Calculated properties

| Crystal | Symmetry | Case | experiment | Method | Remark | Result |
|---|---|---|---|---|---|---|
| ordered Cd<sub>0.25</sub>Hg<sub>0.75</sub>Te | R3m | Hg-site In (site 2 of 3), 1/12 substitution | - | r2SCAN meta-GGA | doubtful | substitution energy -0.16 eV |
| yttrium scandate | R3 | neutral vacant O site (site 1 of 2), 30 atoms per supercell | YScO3 (amorphous): band gap = 6.0 eV (film) | r2SCAN meta-GGA | - | theoretical widest gap near the Fermi level 3.059 eV; theoretical gap between filled and empty levels 1.065 eV |
| La<sub>4</sub>YGa<sub>5</sub>(110) slab | P4/mmm | t<sub>film</sub> = 7.8 Å | - | HSE06 hybrid DFT | - | density of states within about 0.2 eV of the Fermi level 0.823 states/eV per atom |
| ZrTi2Al5 | I4/mmm | Sn substituting for Al (next to 8 Al and 4 Zr), 1 in 25 | - | HSE06 hybrid DFT | doubtful: it includes the strain energy of another functional's geometry | substitution energy 0.66 eV |
| Ca5Cu2In | Fmmm | neutral In-on-Ca antisite (14-fold site), 32-atom cell | - | HSE06 hybrid DFT | - | density of states within about 0.4 eV of the Fermi level 0.531 states/eV per atom |
| ordered La<sub>2</sub>Ni<sub>2</sub>GeAs<sub>0.5</sub>P<sub>0.5</sub> | Imm2 | - | - | GGA-PBEsol | - | theoretical band gap 0.00 eV |
| MgZr<sub>3</sub>Ni<sub>8</sub> | Cm | neutral Mg-on-Zr antisite defect (next to 1 Mg, 12 Ni and 3 Zr), 36 atoms per supercell | - | r2SCAN meta-GGA | - | density of states within about 0.4 eV of the Fermi level 0.769 states/eV per atom |
| CaFe<sub>2</sub>SiP | I4mm | neutral vacant Si site, 25 atoms per supercell | - | PBEsol+DMFT | doubtful: the result may owe much to the strain of another method's geometry | largest lasting moment of a d shell in the paramagnet 1.528 μB; largest instantaneous moment of a d shell 2.166 μB |
| Mo<sub>2</sub>AsP<sub>2</sub> | Cm | - | - | DFT-LDA | - | density of states within about 0.4 eV of the Fermi level 0.420 states/eV per atom |
| AgSn<sub>4</sub>(101) slab | P4/nbm | t<sub>film</sub> = 6.6 Å | - | SOGGA | doubtful | density of states within about 0.2 eV of the Fermi level 0.353 states/eV per atom |
| AgAu3In8 | P422 | - | - | HSE06 hybrid DFT | - | volume 22.4 Å³/atom |
| keatite (SiO2) | P43212 | Al substituting for Si (site 1 of 2), 1 in 12 | - | MVS | - | net spin moment of the cell 1.005 μB; largest spin moment on one atom 0.145 μB |
| SrCuAs | I4<sub>1</sub>md | Sr-site Lu, 1/10 substitution | - | SevenNet-0 (machine-learned potential) | - | substitution energy 0.04 eV |
| HgIn<sub>2</sub>Se<sub>2</sub>Te<sub>2</sub> | C2 | In-site Zn (site 1 of 2), 1/10 substitution | - | HSE06 hybrid DFT | - | theoretical widest gap near the Fermi level 1.184 eV; theoretical gap between filled and empty levels 0.000 eV |
| Ta4FeRh | - | (101) film, about 8 Å thick | - | DFT-LDA | - | density of states within about 0.2 eV of the Fermi level 1.151 states/eV per atom |
| sodium hexafluorobismuthate | R-3 | Na-site Ba, 1/4 substitution | - | r2SCAN+D3(BJ) | - | largest spin moment on one atom 0.056 μB |